DFT results

1. MgZnO2 (Pmc21) with Cl on 1.56% of the O sites (6.6×10²⁰ cm⁻³), ordered alloy, periodic array of neutral dopants, site beside 2 Mg and 2 Zn, at the undoped r2SCAN lattice, site symmetry m, no spin-orbit coupling: LAK on r2SCAN geometries (remark: not checked against measurements; another form is close in energy, and other methods may prefer it) EF relative to the CB edge (undoped host, equal number of excess electrons, jellium countercharge) 0.741 eV
2. a-In–Ga–Zn–O with cation ratio In:Ga:Zn = 4:1:1, O atom (bonded to 3 In; 2.72 Å from the defect) at an O vacancy holding two H (charge 0; as two H on metals; the missing O was bonded to 4 In; nearest metals In at 2.1 Å, In at 2.2 Å, In at 2.3 Å, In at 2.4 Å and Ga at 3.2 Å): HSE06 on r2SCAN geometries (remark: such values missed their lab check; a learned potential made the glass) oxygen-17 quadrupolar coupling C_Q 5.95 MHz
3. 4-atom niobium cluster adsorbed on the α-cristobalite SiO₂(101) surface bearing 2.4 trimethylsiloxy and 2.4 OH groups per nm², lowest form found, unreacted with the surface: r2SCAN+rVV10 (remark: this method missed its lab check; an atom lies within the surface; may include a change of the surface itself; rests on an intact structure that is metastable against reacting with the surface) Eb/n relative to isolated adatoms (positive = attractive) 2.53 eV, adatom detachment energy (one atom, final state an isolated adatom) 3.88 eV
4. 4H-carborundum, hydrogen interstitial adjacent to nitrogen on the carbon site (Hᵢ–N_C), in its lowest form at each charge: HSE06 (remark: not checked against measurements) formation energy relative to the unstrained crystal at -1.5% hydrostatic volume strain, defect charge 0 -6 meV, formation energy relative to the unstrained crystal at +1.5% hydrostatic volume strain, defect charge 0 5 meV, change in defect formation energy at -2% biaxial strain in the (001) plane for charge state 0 -78 meV, change in defect formation energy at +2% biaxial strain in the (001) plane for charge state 0 41 meV, change in defect formation energy at -1% strain under uniaxial stress along [100] for charge state 0, most favorable orientation -34 meV, change in defect formation energy at +1% strain under uniaxial stress along [100] for charge state 0, most favorable orientation 0 meV
5. the reaction Cu(hfac)(vtms)* → Cu(hfac)* + vtms* on Cu(111), hfac: hexafluoroacetylacetonate, vtms: vinyltrimethylsilane, SiC5H12: RPBE//rev-vdW-DF2 (remark: this method puts whole depositions too far uphill) ΔrE for separately adsorbed species 0.13 eV
6. the reaction CH2CHNH2* → CHCHNH2* + H* on Ni/Si-terminated NiSi(010) (axes b < a < c): harmonic transition-state theory on optB88-vdW//rev-vdW-DF2 (remark: the same calculation in rev-vdW-DF2 missed its lab check on barriers) log₁₀ of the forward rate constant kf (s⁻¹) at 200 °C -2.1, log₁₀ of the forward rate constant kf (s⁻¹) at 300 °C 0.6, log₁₀ of the forward rate constant kf (s⁻¹) at 400 °C 2.5, common logarithm of the rate constant of the back reaction in s⁻¹ per site, at 300 °C and unit coverages 4.6, log10 of the reactive sticking coefficient at 300 °C 0.0
7. amorphous InGaZnO4, O atom (bonded to 1 In and 2 Ga; 3.14 Å from the defect) at an O vacancy holding one H (charge -1; as H on metal; the missing O was bonded to 1 In, 2 Ga and 1 Zn; nearest metals Zn at 1.9 Å, Ga at 1.9 Å, In at 2.5 Å, Ga at 2.9 Å and Ga at 3.1 Å): r²SCAN (remark: not checked against measurements; a learned potential made the glass; it may ionize in a larger cell; metals trap two of the electrons, and in HSE06 such forms are almost never as stable as charge +1; includes a lasting rearrangement of the glass; without the cell's charged background, about 0.2 eV higher per unit of positive charge; with the core hole its sign may differ) initial-state O 1s core-level shift (CLS) from the mean O binding energy in the defect-free film 0.01 eV, initial-state O 1s core-level binding energy shift relative to the same atom in the defect-free structure -0.22 eV
8. hydroxylated rutile SnO₂(110) at terminal and bridging OH coverages of 4.7 and 4.7 per nm², reaction O-H* + Ti(NMe2)4 → O-Ti(NMe2)3* + HNMe2 (first ligand exchange), 1.29 nm² cell: RPBE//r2SCAN+rVV10 (remark: r2SCAN+rVV10 missed its lab check on barriers; no saddle was found; sensitive to the slab's thickness; the barrier from the intact adsorbed state is unknown; the path ends above the lowest product, and the step's own rise may be far lower) Ea,overall incl. desorption (largest energy increase from any state to a later one) 0.53 eV
9. clean Si(100) (p(2×2), buckled dimers), one impact of a neutral 25 eV Ne atom, incident along the normal, aimed at a point 0.1 Å from the highest Si atom, on a line that passes 0.10 Å from Si at the top and 1.82 Å from Si 1.4 Å below the top, slab at 0 K, depths below the host's highest atom, negative above it: r2SCAN molecular dynamics (remark: the slab is thin for this impact; one trajectory, not a mean) depth of the incident particle at 52.3 fs -1.50 angstrom
10. monoclinic AlAu (space group P2₁/m, no. 11), nitrogen interstitial (Nᵢ), cell with β = 92°: r²SCAN (remark: not checked against measurements; a lower pair with a displaced host atom isn't counted) E_f − E_f,min for N sites, Au-rich limit bounded by zero native defect formation energy 0.83 eV, E_f − E_f,min for N sites, Al-rich limit bounded by zero native defect formation energy 1.79 eV, formation energy above that of the most favorable N site, for chemical potentials at the middle of their allowed range 1.31 eV
11. monoclinic ZrO2 (space group P21/c), C on O's site next to Ta on Zr's site, charge 0, spin 1/2, on the O site with 4 Zr at a mean 2.21 Å, about C1 symmetry, nucleus: Zr with 6 O at 2.04 to 2.29 Å and 1 C at 2.35 Å, 2.35 Å from the atom with the most spin: r2SCAN on HSE06 geometries (remark: this charge is never the stable one) atomic spin population (Voronoi partitioning) 0.077 electrons
12. theta-aluminium oxide (space group C2/m, no. 12), manganese interstitial (Mnᵢ), in the lowest form on its migration path: r²SCAN (remark: not checked against measurements) relaxation volume ΔV_rel of the +2 charge state, Fermi energy at the valence band edge 16.5 Å3, charge-state +2 relaxation volume, Fermi level pinned to the conduction band edge 30.9 Å3